Simulation summary

r2SCAN+rVV10 gives the reaction O-H* + Ru(dmbd)(CO)3 → O-Ru(CO)3(dmbd·H)* (Ru(dmbd)(CO)3 = tricarbonyl(2,3-dimethylbutadiene)ruthenium) on a-Ta$_{2}$O$_{5}$ with an OH site density of 4.7 sites/nm² (lateral cell area: 1.27 nm²) (remark: not checked against measurements; one patch of a glass that a learned potential made; the slab has a lower form) an E(adsorbed products) − E(separated reactants), with the surface annealed of -1.24 eV. RPBE//rev-vdW-DF2 gives SiHCl$_{3}$* dissociation to SiCl$_{3}$* + H* at the (321) surface of molybdenum (remark: not checked against measurements) a surface reaction energy ΔE, each adsorbate in its own cell of -0.96 eV.